Ag2PF8 [C2/m]
functional: rev-vdW-DF2
formation energy from the elements: -1.94 eV atom⁻¹

RbKSe5 [Cm]
functional: N12
formation energy from the elements: -0.53 eV atom⁻¹

BeCaO2 [I-42d]
functional: DFT-r2SCAN
formation energy from the elements: -2.94 eV atom⁻¹

In6BAs7 [R3m]
functional: PET-MAD-S 1.6 (machine-learned potential)
formation energy from the elements: -0.18 eV atom⁻¹

IrCu2Al4 [Cmmm]
functional: r2SCAN+SOC
remark: doubtful: it includes the strain energy of another functional's geometry
formation energy from the elements: -0.52 eV atom⁻¹

carbon dioxide [Pbcn]
functional: rVV10
formation energy from the elements: -1.43 eV atom⁻¹

Ba2TlNbO6 [C2/m]
functional: revTPSS
remark: doubtful: it includes the strain energy of another functional's geometry
formation energy from the elements: -2.40 eV atom⁻¹

Cd3Zn4Te7 [Cm]
functional: SevenNet-l3i5 (machine-learned potential)
formation energy from the elements: -0.47 eV atom⁻¹

Ti3WO8 [Immm]
functional: mBEEF
remark: doubtful: it includes the strain energy of another functional's geometry
formation energy from the elements: -2.95 eV atom⁻¹

CaGe4O4 [I41/amd]
functional: BEEF-vdW
remark: doubtful: it relaxed to a cell whose proportions differ from the given one's by over 8%
formation energy from the elements: -0.86 eV atom⁻¹

In2GeO2 [I4/mmm]
functional: MACE-MPA-0 (machine-learned potential)
formation energy from the elements: -0.75 eV atom⁻¹

MoRh4 [I4/mmm]
functional: DFT-r2SCAN
formation energy from the elements: -0.08 eV atom⁻¹

CdMnSSe [Pmm2], moments aligned ferromagnetically
functional: DFT-HSE06
remark: doubtful: it includes the strain energy of another functional's geometry
formation energy from the elements: -0.91 eV atom⁻¹

Ti3VRh4 [I4/mmm]
functional: PET-OMat-S (machine-learned potential)
formation energy from the elements: -0.62 eV atom⁻¹

TlAgCdS2 [P2/c]
functional: DFT (LDA)
formation energy from the elements: -0.36 eV atom⁻¹

WMo3S4Se2Te2 [P3m1], ordered P3m1 structure with 4% unlike-atom pairs
functional: DFT (LDA)
remark: doubtful: it includes the strain energy of another functional's geometry
formation energy from the elements: -0.79 eV atom⁻¹

SnGe2C2 [Imm2]
functional: MS0
remark: doubtful: it includes the strain energy of another functional's geometry
formation energy from the elements: 1.17 eV atom⁻¹

C6H21BN3P [Cc]
functional: PET-OMAD-S+D3(BJ) (machine-learned potential)
formation energy from the elements: -0.19 eV atom⁻¹

UPtSb [P63/mmc]
functional: MACE-MPA-0 (machine-learned potential)
formation energy from the elements: -0.50 eV atom⁻¹

Ti2TlN [R3m]
functional: DFT-PBEsol
formation energy from the elements: -1.10 eV atom⁻¹

Ga2Al4P3Sb3 [P-4m2], ordered P-4m2 structure with 22% unlike-atom pairs
functional: DFT (LDA)
remark: doubtful: it includes the strain energy of another functional's geometry
formation energy from the elements: -0.27 eV atom⁻¹

Sc6CuGa2 [P-62m]
functional: MACE-MPA-0 (machine-learned potential)
formation energy from the elements: -0.36 eV atom⁻¹

ZrTi5AlAs2 [Amm2]
functional: vdW-DF-C09
remark: doubtful: it includes the strain energy of another functional's geometry
formation energy from the elements: -0.60 eV atom⁻¹

Co3Zn2Sn [P-3m1]
functional: DFT-PBEsol
formation energy from the elements: -0.06 eV atom⁻¹